First-principles data

trigonal InSnSe in P-3m1, no. 164; r2SCAN+rVV10 (remark: may be too low, without LO-TO splitting); highest phonon frequency ω_max 214 cm^-1
monoclinic CaYAgSe3 in P2_1/m, no. 11; r2SCAN + spin-orbit coupling (remark: The undoped crystal's own electrons and holes change the coefficient by 10 μV/K or more up to 10¹⁸ per cm³ at 900 K, and the second set's often at heavier doping and lower temperature too. Those values hang on the gap, and on giving electrons and holes the same relaxation time. r2SCAN usually makes a gap too narrow. HSE06 gives these bands a gap of 1.52 eV); intrinsic σ/τ along the most conductive axis at 600 K 0.00030 ×10¹⁸ per Ω m s; intrinsic σ/τ along the most conductive axis at 900 K 0.017 ×10¹⁸ per Ω m s; second-highest principal conductivity over scattering time at 600 K without doping 0.00018 ×10¹⁸ per Ω m s; second-highest principal conductivity over scattering time at 900 K without doping 0.010 ×10¹⁸ per Ω m s; smallest eigenvalue of the σ/τ tensor at zero doping and 600 K 2.8e-05 ×10¹⁸ per Ω m s; smallest eigenvalue of the σ/τ tensor at zero doping and 900 K 0.0014 ×10¹⁸ per Ω m s
Cu2CdSnS4 in Pmn21; r2SCAN; √⟨u²⟩ per Cartesian component for Cu at 298 K 0.133 Å; √⟨u²⟩ per Cartesian component for Cd at 298 K 0.123 Å; √⟨u²⟩ per Cartesian component for Sn at 298 K 0.097 Å; √⟨u²⟩ per Cartesian component for S at 298 K 0.104 Å
cubic BaPdSi in P2_13, no. 198, electrons; HSE06 + spin-orbit coupling; S (300 K, doping 1e+18 cm⁻³) 8 μV/K; S (300 K, doping 1e+19 cm⁻³) 8 μV/K; S (300 K, doping 1e+20 cm⁻³) 8 μV/K; S (300 K, doping 1e+21 cm⁻³) 6 μV/K
Ir3Cu in R-3m; r2SCAN; formation energy from the elements 0.04 eV atom⁻¹
orthorhombic SrCaZnSb2 in Cmc2_1, no. 36; r2SCAN + spin-orbit coupling (remark: The undoped crystal's own electrons and holes change the coefficient by 10 μV/K or more up to 10¹⁹ per cm³ at 600 K and up to 10¹⁹ at 900 K, and the second set's often at heavier doping and lower temperature too. Those values, of which some even have their sign reversed, hang on the gap, and on giving electrons and holes the same relaxation time. r2SCAN usually makes a gap too narrow. HSE06 gives these bands a gap of 0.42 eV); S_undoped(300 K) with DOS scattering 61 μV/K; S_undoped(600 K) with DOS scattering -11 μV/K; S_undoped(900 K) with DOS scattering -38 μV/K
rock-salt BaO in Fm-3m; HSE06; ε_∞ 3.67; n 1.92; Δn 0.000; reflectivity below the band gap 0.099; electronic polarizability 4.79 Å³ per formula unit [experiment: electronic permittivity 3.83 (rocksalt), refractive index 1.98 (at 589 nm, made by fusion)]
BeZnSi2As4 in I-4, holes; r2SCAN + spin-orbit coupling; S (600 K, doping 1e+18 cm⁻³) 582 μV/K; S (600 K, doping 1e+19 cm⁻³) 386 μV/K; S (600 K, doping 1e+20 cm⁻³) 206 μV/K; S (600 K, doping 1e+21 cm⁻³) 83 μV/K